## trigonal NiMnF₆ (space group P3̄1c, trigonal)
r2SCAN+U results
volume: 11 Å³ per atom

## monoclinic Ag₂FeO₃ (space group C2, monoclinic)
r2SCAN results
E_form: -0.8 eV atom⁻¹

## cubic NbVRuAl (space group F4̄3m, cubic)
PBE results
volume: 15 Å³ per atom

## Rb2Ag(CN)2 (space group P-1)
HSE06 results
calculated minimum direct band gap: 3.22 eV

## monoclinic CuIrS₄ (space group P2₁/c, monoclinic)
r2SCAN+rVV10 results
E_form: -0.4 eV atom⁻¹

## monoclinic NaMnF₄ (space group P2₁/c, monoclinic)
r2SCAN results
calculated bandgap: 2.1 eV

## monoclinic Li₅CoO₄ (space group C2, monoclinic)
r2SCAN results
E_form: -1.8 eV atom⁻¹

## LiAsF6 (space group R-3m)
r2SCAN results
volumetric mass density: 2.77 g/cm3
signed distance to the hull of all other phases (positive above): 108 meV per atom
cohesive energy: 3.70 eV atom⁻¹

## monoclinic MnCrO₅ (space group C2/c, monoclinic)
r2SCAN+U results
magnetic moment: 0.4 μ_B/atom

## Mn7Rh3 (space group Amm2)
r2SCAN results
E_form: -0.4 eV atom⁻¹

## trigonal Al₅S₂Cl (space group P3m1, trigonal)
r2SCAN+rVV10 results
magnetic moment: 0.0 μ_B/atom

## monoclinic C₂NS₂ (space group P2/c, monoclinic)
r2SCAN+D4 results
volume: 17 Å³ per atom